When the reaction H2O* → OH* + H* on Mo(110) precovered with 8.0 O per nm² (1.12 nm² cell) is calculated with harmonic transition-state theory on rev-vdW-DF2 (remark: this method missed its lab check on clean surfaces' barriers; the barrier may be too high, as the path starts above the reactants' lowest state), the log10 of the forward rate constant in s⁻¹ at 200 °C is 6.9, the log10 of the forward rate constant in s⁻¹ at 300 °C is 8.0, the log10 of the forward rate constant in s⁻¹ at 400 °C is 8.8 and the common logarithm of the rate constant of the back reaction in s⁻¹ per site, at 300 °C and unit coverages is -0.3.
When H loss from adsorbed cyclopentadienyl to give cyclo[CCHCHCHCH]* and H* on Ru(0001) is calculated with harmonic transition-state theory on r²SCAN+rVV10//rev-vdW-DF2 (remark: the same calculation in rev-vdW-DF2 missed its lab check on barriers), the log10 of the forward rate constant in s⁻¹ at 200 °C is 4.9, the log10 of the forward rate constant in s⁻¹ at 300 °C is 6.4, the log10 of the forward rate constant in s⁻¹ at 400 °C is 7.4 and the common logarithm of the rate constant of the back reaction in s⁻¹ per site, at 300 °C and unit coverages is 8.0.
When the H-transfer step from adsorbed CH₃CH₂CH₃ to the Rh(111) surface, CH₃CH₂CH₃* → CH₃CH₂CH₂* + H* is calculated with harmonic transition-state theory on RPBE//rev-vdW-DF2 (remark: the reactant is unbound in this method, so this means little), the log10 of the forward rate constant in s⁻¹ at 200 °C is 4.5, the log10 of the forward rate constant in s⁻¹ at 300 °C is 5.9 and the log10 of the forward rate constant in s⁻¹ at 400 °C is 6.9.